Compound; Case; Method; Remark; Result
amorphous multicomponent oxide with In, Ga and Zn cations in a mole ratio of 1:3:2; "12 O atoms (those within 4 Å of the defect) at an O vacancy (charge +2; the missing O was bonded to 1 In, 1 Ga and 1 Zn; nearest metals In at 2.2 Å, Ga at 2.5 Å, Zn at 2.7 Å, Zn at 3.0 Å and Ga at 3.8 Å)"; DFT (r2SCAN); "not checked against measurements; a learned potential made the glass; includes a lasting rearrangement of the glass; without the cell's charged background, about 0.2 eV higher per unit of positive charge"; mean initial-state O 1s core-level shift (CLS) in binding energy vs. the same atoms without the defect -0.01 eV
gas-phase dissociation GeCl4(NH3)⁻ (in loosely held pieces) → GeCl3(NH3)⁻ (as loosely held pieces) + Cl; -; ωB97M-V//ωB97X-D3(BJ); not checked against measurements; reaction energy for dissociation at 0 K 1.78 eV
the gas-phase reaction HfCl3(NSi2H6) → HfCl3 + NSi2H6; NSi2H6: disilylamido; a collision-limit estimate on PBE0-D3(BJ); not checked against measurements; "log10 of an upper bound on the high-pressure rate constant in s⁻¹ at 200 °C -31.9; log10 of an upper bound on the high-pressure rate constant in s⁻¹ at 300 °C -22.9; log10 of an upper bound on the high-pressure rate constant in s⁻¹ at 400 °C -16.6"
monoclinic Ga₂O₃; C at the O position, O site with Ga coordination number 3 and average bond distance 1.91 Å, supercell moment 1 μB for charge +3, 0 μB for charge +2, metastable atomic arrangement for charge +2; HISS; "it has rearranged away from the named sites; one charge is never the lowest (negative U); such values missed their lab check"; "classical (Franck-Condon) emission energy for radiative electron capture at charge +3 0.24 eV; optical ionization energy (vertical) for electron detrapping from charge +2 3.90 eV"
amorphous HfO₂ surface with an OH density of 6.7 nm⁻²; "reaction O-H* + Ru(tmm)(CO)3 → O-Ru(CO)3(tmm·H)* (Ru(tmm)(CO)3 = tricarbonyl(trimethylenemethane)ruthenium) at a full inhibitor layer of acetic acid (bound by AcOH + OH* → C2H3O2* + H2O; 6.7 per nm²), less one molecule per cell,, lateral cell area 1.19 nm², under 10 Pa of gas"; transition-state theory on optB88-vdW//r2SCAN+rVV10; "not checked against measurements; a surface atom is drawn up, over an unknown barrier; an unconfirmed saddle; one patch of a glass that a learned potential made; the product can fall back, so it assumes a further step that takes 1 s; with estimated vibrations"; "log10 of the net rate per site in s⁻¹ at 150 °C, for this reaction in the absence of competing ones -18.7; log10 of the net rate per site in s⁻¹ at 250 °C, for this reaction in the absence of competing ones -17.9; log10 of the net rate per site in s⁻¹ at 350 °C, for this reaction in the absence of competing ones -17.4"
pre-reaction complex of the gas-phase ligand exchange AlH(CH₃)₂ + AlI₃ → Al(CH₃)₂I + AlHI₂; multiplicity: singlet; ωB97X-D3(BJ); -; "Al-H bond distance (bond that forms during the reaction) 3.93 Å; bond order (Mayer) of the Al–H bond formed on going from reactants to products 0.00"
amorphous Ga-Zn oxide (Ga:Zn = 1:5); "O atom (neighbours Zn at 1.92 Å (which has 4 O), Zn at 1.93 Å (3 O), Zn at 2.00 Å (4 O), Zn at 2.03 Å (3 O); 2.46 Å from the defect) at an O vacancy holding one H (charge +1; as H on metal; the missing O was bonded to 4 Zn; nearest metals Zn at 1.7 Å, Zn at 2.1 Å, Zn at 2.7 Å, Zn at 2.7 Å and Ga at 3.2 Å)"; HSE06 on r2SCAN geometries; "such values missed their lab check; a learned potential made the glass"; "¹⁷O QCC (C_Q) -2.02 MHz; quadrupole asymmetry parameter η 0.44"
the gas-phase ligand exchange AlH(CH3)2 + AlI3 → Al(CH3)2I + AlHI2; -; ωB97X-D3(BJ); -; "Al–H interatomic distance for the bond that reacts in the first reactant 1.59 Å; Mayer bond order in reactant 1 of the Al–H bond involved in the reaction 0.94; Hirshfeld charge q_Al in reactant 1 0.55 e; length of the aluminum–iodine bond that reacts in the second reactant 2.43 Å; Mayer's bond order for the reacting aluminum-iodine bond in the second-listed reactant 1.29; Hirshfeld partial charge on the Al atom of the second reactant 0.35 e"
MoO₂(C₂H₅)I* → MoO₂(C₂H₄)I* + H* on Mo(110); -; rev-vdW-DF2; this method puts whole depositions too far uphill; ΔE_rxn (species adsorbed separately) -0.65 eV
cubic (B1) Zn₀.₆₇Mg₀.₃₃O with 4.17% Na on the cation sublattice and 2.08% compensating vacancies on the O sublattice; zero stress, one Zn₃₀Mg₁₆Na₂O₄₇ special quasirandom structure (SQS); HSE06 on r2SCAN+rVV10 geometries; the same calculation in r2SCAN+rVV10 missed its lab check; ΔE relative to wurtzite 83.4 meV per formula unit
otherwise H-terminated Si(110); "reaction SiHCl3(g) → SiHCl2* + Cl* (dissociative adsorption; SiHCl2 goes to the Ge atom and Cl to the Si atom) at two bonded surface atoms (bare Si and bare Ge), cell cross-section 1.25 nm² parallel to the surface"; transition-state theory on r2SCAN+rVV10; this method missed its lab check on barriers; "log10 r (r in s⁻¹ per free site), from the gas phase at 1 Torr and 400 °C 0.9; log10 r (r in s⁻¹ per free site), from the gas phase at 1 Torr and 600 °C 0.9; log10 r (r in s⁻¹ per free site), from the gas phase at 1 Torr and 800 °C 1.0; log10 r (r in s⁻¹ per free site), from the gas phase at 1 Torr and 1000 °C 1.1; log10 of the surface reaction rate constant in s⁻¹, starting from the adsorbed state, at 400 °C 9.6; log10 of the surface reaction rate constant in s⁻¹, starting from the adsorbed state, at 600 °C 10.0"
free-standing (110) film of 5 cation layers cut from zinc blende (F-43m) AlN; pristine surface, indexed using lattice parameters 4.4, 4.4 and 4.4 Å; r2SCAN+rVV10; not checked against measurements; "average cation Bader charge in cation layer 1 from the surface (averaged over both surfaces) 2.35 e; average cation Bader charge in cation layer 2 from the surface (averaged over both surfaces) 2.41 e; average cation Bader charge in cation layer 3 from the surface (averaged over both surfaces) 2.40 e"
a-InGaZnO₄ at a low density of 4.75 g/cm³; "O atom (bonded to 1 In, 1 Ga and 1 Zn; 2.41 Å from the defect) at an O vacancy (charge +2; the missing O was bonded to 1 In and 2 Ga; nearest metals Ga at 1.9 Å, Ga at 2.0 Å, In at 2.4 Å, Ga at 3.3 Å and Ga at 3.5 Å)"; DFT (r2SCAN); "not checked against measurements; a learned potential made the glass; without the cell's charged background, about 0.2 eV higher per unit of positive charge; with the core hole its sign may differ"; "O 1s binding energy shift without final-state effects, relative to the O average in the defect-free film 0.63 eV; initial-state O 1s core-level binding energy shift relative to the same atom in the defect-free structure 0.94 eV"
bare tetragonal W2N(001), of the β-Mo2N type; "surface N atom (bonded to 6 W; 2.3 Å below the surface's top heavy atom; one of 8 alike)"; r2SCAN on r2SCAN+rVV10 geometries; the surface is metastable, as it has a lower form; "ground-state Bader charge of N -1.63 e; atoms-in-molecules (AIM) charge on N with the core vacancy present and its charge counted -1.39 e"
adsorbed HCp on the (110) surface of RhAl terminated by both aluminum and rhodium; -; rev-vdW-DF2; -; "shortest C-Rh distance (adsorbate C, surface Rh) 2.25 Å; length of the longest C-C bond within the adsorbed species 1.52 Å"
surface-hydroxylated m-ZrO₂(1̄11) (4.5 OH_br/nm²); "N atom (in C11H24HfN3; bonded to 2 C and Hf; N-C 1.43 to 1.44 Å, N-Hf 2.10 Å) of reacted HfCp(NMe2)3 (turned into C11H24HfN3 (with H from the slab, on O)), coverage 0.75 × 10¹⁴ cm⁻²"; r2SCAN ΔSCF on r2SCAN+rVV10 geometries; "its lab check passed, but had no case like this; other products may be lower"; nitrogen 1s ionisation energy referred to the adsorbate-free surface's vacuum level after calibration against a single measured line 402.02 eV